- the gas-phase reaction GaH2Et → GaH + C2H6: transition-state theory on CCSD(T)//PBE0-D3(BJ) (remark: not checked against measurements) log10 of the high-pressure-limit rate constant in s⁻¹ at 200 °C -11.9, log10 of the high-pressure-limit rate constant in s⁻¹ at 300 °C -7.6, log10 of the high-pressure-limit rate constant in s⁻¹ at 400 °C -4.5
- gas-phase reaction RuHF2 → RuF + HF: transition-state theory on ωB97M-V//PBE0-D3(BJ) (remark: not checked against measurements; the saddle lies below the separated products; spin-orbit coupling is treated only roughly) log10 of the high-pressure-limit rate constant in s⁻¹ at 200 °C -2.8, log10 of the high-pressure-limit rate constant in s⁻¹ at 300 °C 0.3, log10 of the high-pressure-limit rate constant in s⁻¹ at 400 °C 2.3
- gas-phase reaction GaH2(NiPr2) → GaH2(NHiPr) + propene: transition-state theory on r2SCAN-D4//PBE0-D3(BJ) (remark: not checked against measurements) log10 of the high-pressure-limit rate constant in s⁻¹ at 200 °C -17.1, log10 of the high-pressure-limit rate constant in s⁻¹ at 300 °C -11.7, log10 of the high-pressure-limit rate constant in s⁻¹ at 400 °C -7.9
- gas-phase reaction Zr(NMe2)3(OtBu) → Zr(NMe2)3(OH) + Me2C=CH2: transition-state theory on r2SCAN-D4//PBE0-D3(BJ) (remark: not checked against measurements) log10 of the high-pressure-limit rate constant in s⁻¹ at 200 °C -12.4, log10 of the high-pressure-limit rate constant in s⁻¹ at 300 °C -7.8, log10 of the high-pressure-limit rate constant in s⁻¹ at 400 °C -4.6
- gas-phase reaction ZnCl(NEtMe) → ZnCl(NHMe) + C2H4: transition-state theory on ωB97M-V//PBE0-D3(BJ) (remark: not checked against measurements) log10 of the high-pressure-limit rate constant in s⁻¹ at 200 °C -17.6, log10 of the high-pressure-limit rate constant in s⁻¹ at 300 °C -12.2, log10 of the high-pressure-limit rate constant in s⁻¹ at 400 °C -8.4
- gas-phase reaction SeH(iPr) → SeH2 + propene: transition-state theory on ωB97M-V//PBE0-D3(BJ) (remark: not checked against measurements) log10 of the high-pressure-limit rate constant in s⁻¹ at 200 °C -14.2, log10 of the high-pressure-limit rate constant in s⁻¹ at 300 °C -9.3, log10 of the high-pressure-limit rate constant in s⁻¹ at 400 °C -5.9
- gas-phase reaction Hf(tBu)(NMe2)3 → HfH(NMe2)3 + Me2C=CH2: transition-state theory on CCSD(T)//PBE0-D3(BJ) (remark: not checked against measurements) log10 of the high-pressure-limit rate constant in s⁻¹ at 200 °C -3.1, log10 of the high-pressure-limit rate constant in s⁻¹ at 300 °C -0.3, log10 of the high-pressure-limit rate constant in s⁻¹ at 400 °C 1.8
- gas-phase reaction SnH3(OiPr) → SnH2 + iPrOH: transition-state theory on CCSD(T)//PBE0-D3(BJ) (remark: not checked against measurements) log10 of the high-pressure-limit rate constant in s⁻¹ at 200 °C -8.0, log10 of the high-pressure-limit rate constant in s⁻¹ at 300 °C -4.3, log10 of the high-pressure-limit rate constant in s⁻¹ at 400 °C -1.7
- the gas-phase reaction Zn(nBu)Cl → ZnHCl + C4H8, C4H8: 1-butene: transition-state theory on PBE0-D3(BJ) (remark: not checked against measurements) log10 of the high-pressure-limit rate constant in s⁻¹ at 200 °C -9.5, log10 of the high-pressure-limit rate constant in s⁻¹ at 300 °C -5.6, log10 of the high-pressure-limit rate constant in s⁻¹ at 400 °C -2.8
- gas-phase reaction P(iPr)3 → PH(iPr)2 + propene: transition-state theory on PBE0-D3(BJ) (remark: not checked against measurements) log10 of the high-pressure-limit rate constant in s⁻¹ at 200 °C -17.8, log10 of the high-pressure-limit rate constant in s⁻¹ at 300 °C -12.3, log10 of the high-pressure-limit rate constant in s⁻¹ at 400 °C -8.4
- gas-phase reaction TeHMe → Te + CH4: transition-state theory on r2SCAN-D4//PBE0-D3(BJ) (remark: not checked against measurements; the products need a change of spin) log10 of the high-pressure-limit rate constant in s⁻¹ at 200 °C -5.0, log10 of the high-pressure-limit rate constant in s⁻¹ at 300 °C -1.8, log10 of the high-pressure-limit rate constant in s⁻¹ at 400 °C 0.4
- gas-phase reaction GaH2(vinyl) → GaH + C2H4: transition-state theory on PBE0-D3(BJ) (remark: not checked against measurements) log10 of the high-pressure-limit rate constant in s⁻¹ at 200 °C -13.8, log10 of the high-pressure-limit rate constant in s⁻¹ at 300 °C -9.0, log10 of the high-pressure-limit rate constant in s⁻¹ at 400 °C -5.7
- gas-phase reaction MoO2(NMe2)2 → MoO2H(NMe2) + MeN=CH2: transition-state theory on r2SCAN-D4//PBE0-D3(BJ) (remark: not checked against measurements) log10 of the high-pressure-limit rate constant in s⁻¹ at 200 °C -8.3, log10 of the high-pressure-limit rate constant in s⁻¹ at 300 °C -4.6, log10 of the high-pressure-limit rate constant in s⁻¹ at 400 °C -1.9
- gas-phase reaction SiMe3(OEt) → SiMe3(OH) + C2H4: transition-state theory on ωB97M-V//PBE0-D3(BJ) (remark: not checked against measurements) log10 of the high-pressure-limit rate constant in s⁻¹ at 200 °C -16.2, log10 of the high-pressure-limit rate constant in s⁻¹ at 300 °C -10.9, log10 of the high-pressure-limit rate constant in s⁻¹ at 400 °C -7.2
- gas-phase reaction SiH3(nPr) → SiH2 + C3H8: transition-state theory on PBE0-D3(BJ) (remark: not checked against measurements) log10 of the high-pressure-limit rate constant in s⁻¹ at 200 °C -17.3, log10 of the high-pressure-limit rate constant in s⁻¹ at 300 °C -11.9, log10 of the high-pressure-limit rate constant in s⁻¹ at 400 °C -8.1
- the gas-phase reaction Bi(NiPr2)3 → BiH(NiPr2)2 + iPrN=CMe2: transition-state theory on ωB97M-V//PBE0-D3(BJ) (remark: not checked against measurements) log10 of the high-pressure-limit rate constant in s⁻¹ at 200 °C -7.5, log10 of the high-pressure-limit rate constant in s⁻¹ at 300 °C -3.9, log10 of the high-pressure-limit rate constant in s⁻¹ at 400 °C -1.3
- gas-phase reaction ZnH(OEt) → Zn + EtOH: transition-state theory on CCSD(T)//PBE0-D3(BJ) (remark: not checked against measurements) log10 of the high-pressure-limit rate constant in s⁻¹ at 200 °C -14.8, log10 of the high-pressure-limit rate constant in s⁻¹ at 300 °C -9.8, log10 of the high-pressure-limit rate constant in s⁻¹ at 400 °C -6.3
- gas-phase reaction MoHF3 → MoF2 + HF: transition-state theory on ωB97M-V//PBE0-D3(BJ) (remark: not checked against measurements; spin-contaminated; the products need a change of spin) log10 of the high-pressure-limit rate constant in s⁻¹ at 200 °C -15.9, log10 of the high-pressure-limit rate constant in s⁻¹ at 300 °C -10.6, log10 of the high-pressure-limit rate constant in s⁻¹ at 400 °C -6.9
- gas-phase reaction AlCl2(NiPr2) → AlHCl2 + iPrN=CMe2: transition-state theory on CCSD(T)//PBE0-D3(BJ) (remark: not checked against measurements; the saddle lies below the separated products) log10 of the high-pressure-limit rate constant in s⁻¹ at 200 °C -1.5, log10 of the high-pressure-limit rate constant in s⁻¹ at 300 °C 1.1, log10 of the high-pressure-limit rate constant in s⁻¹ at 400 °C 2.9
- the gas-phase reaction Ag(NEtMe) → Ag(NHMe) + C2H4: transition-state theory on ωB97M(2)//PBE0-D3(BJ) (remark: not checked against measurements; the program warned about an electronic state) log10 of the high-pressure-limit rate constant in s⁻¹ at 200 °C -11.1, log10 of the high-pressure-limit rate constant in s⁻¹ at 300 °C -6.8, log10 of the high-pressure-limit rate constant in s⁻¹ at 400 °C -3.8
- gas-phase reaction Sr(OiPr)2 → Sr(OH)(OiPr) + propene: transition-state theory on PBE0-D3(BJ) (remark: not checked against measurements) log10 of the high-pressure-limit rate constant in s⁻¹ at 200 °C -14.8, log10 of the high-pressure-limit rate constant in s⁻¹ at 300 °C -9.9, log10 of the high-pressure-limit rate constant in s⁻¹ at 400 °C -6.4
- gas-phase reaction HfEt(OMe)3 → HfH(OMe)3 + C2H4: transition-state theory on ωB97M-V//PBE0-D3(BJ) (remark: not checked against measurements) log10 of the high-pressure-limit rate constant in s⁻¹ at 200 °C -3.9, log10 of the high-pressure-limit rate constant in s⁻¹ at 300 °C -1.0, log10 of the high-pressure-limit rate constant in s⁻¹ at 400 °C 1.2
- gas-phase reaction Te(NEt2)2 → Te(NHEt)(NEt2) + C2H4: transition-state theory on ωB97M(2)//PBE0-D3(BJ) (remark: not checked against measurements) log10 of the high-pressure-limit rate constant in s⁻¹ at 200 °C -16.3, log10 of the high-pressure-limit rate constant in s⁻¹ at 300 °C -11.1, log10 of the high-pressure-limit rate constant in s⁻¹ at 400 °C -7.5
- the gas-phase reaction Ba(OEt)2 → Ba(OH)(OEt) + C2H4: transition-state theory on ωB97M(2)//PBE0-D3(BJ) (remark: not checked against measurements) log10 of the high-pressure-limit rate constant in s⁻¹ at 200 °C -14.3, log10 of the high-pressure-limit rate constant in s⁻¹ at 300 °C -9.4, log10 of the high-pressure-limit rate constant in s⁻¹ at 400 °C -6.0